First-principles data

Our DFT code (r2SCAN) predicts that the Ti/MgS stack on (110) silicon (MgS thickness: 3 atomic layers) has an electron barrier of 0.920 eV.
r2SCAN meta-GGA predicts that VFeSb in F-43m, No. 216 has a density of 7.56 g/cm³, an energy above competing phases of 58 meV/atom, a cohesive energy of 4.09 eV/atom and a states at Fermi level of 0.22 per eV per atom.
HSE06, with the vacuum from r2SCAN+rVV10 gives Li2W2O7(010) in I4/mmm, No. 139 an ionisation energy by HSE06 of 9.92 eV and an electron affinity by HSE06 at the most stable face of 7.51 eV.
r2SCAN+rVV10 gives CaScAu2 in Fm-3m, No. 225 an energy of formation of -0.7 eV/atom.
VASP (PBEsol) predicts that indium-doped Si–5% Ge alloy grown at 580 °C with a dopant concentration of 10^16.1 cm⁻³ (remark: an upper limit) has a log10 of the compensating charge per cm³ of 12.